Calculated properties

We ran r2SCAN+D4 on AlS (No. 160) (temperature: 500) and found that its κ$_{L}$ along the highest-κ direction at 500 K (r2SCAN, BTE) is 32.52 W/mK, its isotopically pure average lattice thermal conductivity at 500 K (r2SCAN, BTE) is 22.35 W/mK, its four-phonon scattering fraction for heat-carrying modes at 500 K from the Boltzmann transport equation with r2SCAN is 16.5 %, its r2SCAN BTE mean free path Λ$_{50}$ at 50% thermal conductivity accumulation at 500 K is 61.2 nm, its lattice thermal conductivity κ$_{a}$ at 500 K from r2SCAN BTE calculations is 32.52 W/mK and its lattice thermal conductivity along the b axis at 500 K (BTE, r2SCAN) is 32.52 W/mK.
We ran r2SCAN on RhBO$_{3}$ (No. 167) (temperature: 500) and found that its κ$_{L}$ along the highest-κ direction at 500 K (r2SCAN, BTE) is 34.97 W/mK, its isotopically pure average lattice thermal conductivity at 500 K (r2SCAN, BTE) is 33.82 W/mK, its four-phonon scattering fraction for heat-carrying modes at 500 K from the Boltzmann transport equation with r2SCAN is 5.0 %, its r2SCAN BTE mean free path Λ$_{50}$ at 50% thermal conductivity accumulation at 500 K is 81.9 nm, its lattice thermal conductivity κ$_{a}$ at 500 K from r2SCAN BTE calculations is 34.97 W/mK and its lattice thermal conductivity along the b axis at 500 K (BTE, r2SCAN) is 34.97 W/mK.